Simulation summary

Crystal; Symmetry; Method; Highest polar longitudinal frequency [cm-1]
monoclinic BaCaBO₃F; #8; r²SCAN; 1324